bare (100)-oriented silicon surface with asymmetric dimers in a primitive (2×2) pattern, Si atom (bonded to 3 H and N; one of 3 alike) of intact adsorbed trisilylamine, coverage 0.85 per nm² | HSE06 ΔSCF on r2SCAN+rVV10 geometries (remark: its lab check passed, but had no case like this; at best metastable, as a reacted form is lower) | Si 2p3/2 binding energy (referenced to the vacuum level of the adsorbate-free surface, calibrated to one measured line): 106.71 eV | ΔBE(Si 2p3/2) vs. the substrate peak: 2.41 eV
bare monoclinic HfO2(-111), Si atom (in Cl4Si2; bonded to 2 Cl and Si, and to O of the surface; one of 2 alike) of reacted Si2Cl6 (split into Cl4Si2 (on Hf and O) and 2 × Cl (on Hf)), coverage 0.76 per nm² | r2SCAN ΔSCF on r2SCAN+rVV10 geometries (remark: its lab check passed, but had no case like this; other products may be lower) | Si 2p3/2 binding energy (referenced to the vacuum level of the adsorbate-free surface, calibrated to one measured line): 108.02 eV
clean C54-TiSi2(001), surface Si atom (bonded to Si and 4 Ti, and to O and Mo of the adsorbate; 0.1 Å below the adsorbate-free surface's top heavy atom) beside intact adsorbed MoO2Cl2, coverage 0.64 per nm² | PBEsol ΔSCF on r2SCAN+rVV10 geometries (remark: its lab check passed, but had no case like this; the thin slab distorts; the surface is metastable, as it has a lower form; partly dissociated, with a bond stretched by over 18%; at best metastable, as a reacted form is lower) | Si 2p3/2 core-electron binding energy (CEBE) from EF on a scale anchored to one measured line: 99.64 eV | ΔBE(Si 2p3/2) vs. the substrate peak: 0.48 eV
amorphous Si2N2O with 1.7 NH2, 3.4 OH and 3.4 NH per nm², surface Si atom (bonded to O and 2 N, and to O of the adsorbate; 2.1 Å below the adsorbate-free surface's top heavy atom) beside reacted MeCHO (turned into C2H6NO (with NH2 from the slab, on Si)), coverage 0.85 per nm² | HSE06 ΔSCF on r2SCAN+rVV10 geometries (remark: its lab check passed, but had no case like this; one small patch, and a learned potential made the glass; the surface is metastable, as it has a lower form; other products may be lower) | Si 2p3/2 binding energy (referenced to the vacuum level of the adsorbate-free surface, calibrated to one measured line): 107.31 eV | ΔBE(Si 2p3/2) vs. the substrate peak: 0.61 eV